CuO (cupric oxide) in P-1, no. 2; r²SCAN+U+rVV10; largest atomic magnetic moment 0.68 Bohr magnetons; μ_0M_s 0.00 T; energy change from FM to the most stable non-FM ordering -63.3 meV per magnetic atom; vs observed: CuO (monoclinic, C2/c): ordered moment 0.6 μB (for Cu)
Cs2H2SSe in P4_2/m, no. 84, (2 1 1) surface; r²SCAN+rVV10; surface energy per unit area 0.26 J m-2
PdS2O7 in Cmcm, (100) surface; r²SCAN+rVV10; valence band maximum below the vacuum level 7.25 eV
I3OPa in Cmcm, no. 63; r²SCAN+rVV10; formation energy per atom -1.85 eV per atom
IrYZn in Pnma, no. 62; r2SCAN meta-GGA; atomic volume 18.8 Å³ per atom
Co15Ge2Si3 in P4/mmm, no. 123; r2SCAN meta-GGA (remark: the magnetic order is undecided); largest atomic magnetic moment 2.16 Bohr magnetons; μ_0M_s 1.32 T; magnitude of the spin polarisation P at the Fermi energy 50 %; energy change from FM to the most stable non-FM ordering 55 meV per magnetic atom
Gd5Pb3 in P6_3/mcm, no. 193; r2SCAN meta-GGA; atomic volume 30.6 Å³ per atom
Ta2W2Co2PbSn in I4/mmm; r2SCAN meta-GGA; largest atomic magnetic moment 1.20 Bohr magnetons; μ_0M_s 0.00 T; magnitude of the spin polarisation P at the Fermi energy 0.00 %; energy change from FM to the most stable non-FM ordering -5 meV per magnetic atom
Al2Cu2S3Te in C2, no. 5; HSE06 hybrid DFT; calculated band gap 2.39 eV
KNiS4V in P4_2/mnm, no. 136; r²SCAN+U+rVV10; net spin moment 0.00 μB/atom
C7Ti4V8 in R3m, no. 160, spin-paired calculation; r2SCAN meta-GGA; atomic volume 11.0 Å³ per atom
Ca2InO6Ta in P2_1/c, no. 14, (1 1 -2) surface; r2SCAN meta-GGA; surface energy per unit area 1.39 J m-2
MnFeAl3Si in Amm2, (113) surface; r2SCAN meta-GGA (remark: may be polar); surface energy per unit area 1.93 J m-2
Ag31AuO32S8Te8 in R3, no. 146; HSEsol; formation energy per atom -0.74 eV per atom
FePd3 in P-3m1, no. 164, (0001) surface; r2SCAN meta-GGA; surface energy per unit area 1.24 J m-2
Ge3Mo3NiSi in R3, no. 146; r2SCAN meta-GGA; bulk modulus 189 GPa
Co2FeSi3 in Cmmm, no. 65; r2SCAN meta-GGA; atomic volume 10.4 Å³ per atom
ScNiCu2 in Pmmn; r²SCAN, from the Fermi surface; average unscreened plasma frequency 4.53 eV
Ba3FH2Lu3O6 in C2, no. 5; DD-r²SCANH with spin-orbit coupling; DD-r²SCANH direct–fundamental gap difference Eg,dir − Eg 0.17 eV
Bi2KRbTi4W10 in P4/nmm, no. 129; r²SCAN+rVV10 (remark: the magnetic order is undecided); largest atomic magnetic moment 1.52 Bohr magnetons; μ_0M_s 0.06 T; magnitude of the spin polarisation P at the Fermi energy 6 %; energy change from FM to the most stable non-FM ordering 0.0 meV per magnetic atom
NaHf2Al7Si in P4/nmm; r²SCAN, for its lowest face; specific surface energy 0.27 J m-2; workfunction ϕ 2.16 eV
LiMn2Si2Te6 in P312, no. 149; r2SCAN meta-GGA; largest atomic magnetic moment 4.39 Bohr magnetons; μ_0M_s 0.35 T; magnitude of the spin polarisation P at the Fermi energy 91 %; energy change from FM to the most stable non-FM ordering 47 meV per magnetic atom
Hf4N3Tl2 in R-3m, no. 166; r2SCAN meta-GGA; net spin moment 0.00 μB/atom
BeGeLa2O6 in R-3, no. 148; r2SCAN meta-GGA; density ρ 7.07 g cm⁻³; energy above the lowest-energy combination of other phases 152 meV/atom; atomization energy per atom 6.21 eV per atom
Br16H2Mg9O2S24W12 in P3, no. 143; r2SCAN meta-GGA; density ρ 5.16 g cm⁻³; energy above the lowest-energy combination of other phases 14 meV/atom; atomization energy per atom 4.55 eV per atom
Co11Ga in P-3m1, no. 164, compare: mixture; RPBE against the same mixture relaxed again; RPBE energy relative to the mixture of competing phases 23 meV/atom
Ba2K3O6Ta in C2/m, no. 12; HSE06 hybrid DFT; calculated min. direct gap 4.51 eV
Wadsley–Roth Nb12O33W, (1 0 -1) surface; r2SCAN meta-GGA; valence band maximum below the vacuum level 5.92 eV
Al4Cs2NiSi2 in P-3m1, no. 164; r²SCAN+rVV10; formation energy per atom -0.16 eV per atom
BiS6Sb3 in P2_1/m, no. 11; r²SCAN+rVV10; calculated band gap 1.45 eV
CaAl2O4 (monocalcium aluminate) in P2_1/m, no. 11; HSE06 hybrid DFT; calculated band gap 6.89 eV
GdMg3Mo6NO15 in P3m1, no. 156; r²SCAN+U (remark: the magnetic order is undecided); largest atomic magnetic moment 6.80 Bohr magnetons; μ_0M_s 0.00 T